Ba2La2Ag2SeS5 (space group Cm); DFT-HSE06; calculated bandgap: 2.15 eV